First-principles data

When CH3C(CH3)OH(ads) → CH3C(CH3)O(ads) + H(ads) on the Ir(111) surface is calculated with RPBE//rev-vdW-DF2 (remark: not checked against measurements), the reaction energy for separately adsorbed reactants and products is 0.05 eV.

We ran transition-state theory on optB88-vdW//r2SCAN+rVV10 on the reaction BuSH → SH* + C4H9* (BuSH = butanethiol) on 1 ML H(fcc)/Ru(0001) (A = 1.01 nm², P = 10 Pa) (remark: r2SCAN+rVV10 missed its lab check on sticking probabilities; the product can fall back, so it assumes a further step that takes 1 s; with estimated vibrations) and found that its log10 of the net rate per site in s⁻¹ at 150 °C, ignoring competing reactions is -15.7, its log10 of the net rate per site in s⁻¹ at 250 °C, ignoring competing reactions is -15.3, its log10 of the net rate per site in s⁻¹ at 350 °C, ignoring competing reactions is -15.1 and its log10 of the net rate per site in s⁻¹ at 450 °C, ignoring competing reactions is -14.9.

When the gas-phase dissociation SiBr(OMe)2⁻ → SiBr(OMe) + OCH3⁻ is calculated with ωB97M-V//ωB97X-D3(BJ) (remark: not checked against measurements), the ΔE_diss(0 K) is 3.53 eV.

When Ge migration by the vacancy mechanism in β-Ga2O3 (C2/m) (path: the lowest for long-range travel along one line, on Ga's site, paired with a vacancy of Ga, charge -2) is calculated with HSE06 hybrid DFT (remark: not checked against measurements), the migration energy barrier is 3.03 eV, the pressure derivative of the migration barrier, dE_m/dP is -1.3 Å^3, the dE_m/dε for in-plane biaxial strain, (001) plane (ε > 0 in tension) is -93 meV/% and the change in migration barrier per unit tensile strain, uniaxial stress along [100] is 68 meV/%.

We ran rev-vdW-DF2 on loss of one H atom from adsorbed SiH2CH3 to the surface, forming SiHCH3* and H*, on Si-terminated CoSi2(111) and found that its Si-H bond length in the transition state (breaking bond) is 2.15 Å, its abs(ν_imag) at the TS, rigid slab is 184 cm-1, its net atomic Bader charges summed over the adsorbate in the transition state is -0.25 e and its zero-point energy correction to the forward activation energy is -0.05 eV.

When the gas-phase DEA reaction C6F14 + e⁻ → CF3CFCF2CF2CF2CF3⁻ + F (parent molecule: perfluorohexane) is calculated with PBE0-D3(BJ)//ωB97X-D3(BJ) (remark: not checked against measurements), the thermochemical threshold E_th(0 K) is 2.12 eV.

We ran ωB97M-V without VV10//ωB97X-D3(BJ) on gaseous SiOFBr (name: bromofluorooxosilicon) (remark: not checked against measurements) and found that its mean static electronic polarizability volume α′ is 6.95 Å^3.

We ran LAK on orthorhombic Rb2Zn5Sb4 (Cmcm, #63) (r2SCAN-optimized geometry with lattice parameters b < a < c) (remark: without dispersion, so weakly bound layers or chains may lie too far apart; its Fermi surface is small, so slight doping could change this greatly; it has a gap, or nearly one, in some functional, so may be no metal) and found that its v_F (Fermi-surface average) is 4.05 ×10⁵ m/s.

We ran scalar-relativistic r2SCAN on a free pair of neutral iron and ruthenium atoms (stationary Fe atom bombarded by Ru at the stated lab energy, classical treatment, repulsive wall only, lowest state found) (remark: not checked against measurements) and found that its cross-section for nuclear stopping at an energy of 281 eV is 464 eV Å², its cross-section for nuclear stopping at an energy of 843 eV is 910 eV Å², its cross-section for nuclear stopping at an energy of 2810 eV is 1750 eV Å² and its cross-section for nuclear stopping at an energy of 8429 eV is 2820 eV Å².

When the acid-hydrolytic rupture of the Si–N linkage of Si(NH2)2(OH)-NHSiH3 (a molecular model of silicon nitride) by H3O⁺ in aqueous media (plus 3 explicit H2O, etchant conc. 1 M, proceeding associatively) is calculated with ωB97M-V/SMD//B3LYP-D4 (remark: this method missed its lab check; probably overstates the barrier, as another protonated group would leave first; ωB97M-V's Si-N barriers are far below those from measured etch rates), the Gibbs energy of activation at 25 °C taken as the largest increase from the reactants or any preceding minimum is 60.5 kJ mol⁻¹ and the log10 k (Eyring, per bond, k in s⁻¹, 25 °C, 1 M etchant) is 2.2.

We ran PBE0-D3(BJ) on gaseous AlMe2(NH2) and found that its molecular dipole moment is 0.49 D, its HOMO energy level is -7.24 eV, its computed HOMO/LUMO gap, ΔE_H-L is 6.79 eV, its E_ZPE is 253.9 kJ mol⁻¹, its standard molar entropy at 298 K is 344 J/(mol K) and its harmonic wavenumber of the strongest infrared band is 757 cm-1.

When nickel at the silicon position in orthorhombic TiSi2 (Fddd, #70) (cell axes in order of increasing length a, b, c) is calculated with DFT (PBEsol) (remark: not checked against measurements), the formation energy relative to the most stable Ni site in the extreme Ti-rich limit, where a native defect has zero formation energy is 0.00 eV, the formation energy relative to the most stable Ni site in the extreme Si-rich limit, where a native defect has zero formation energy is 3.53 eV and the formation energy relative to the most stable Ni site, at the midpoint of the chemical potential range is 0.88 eV.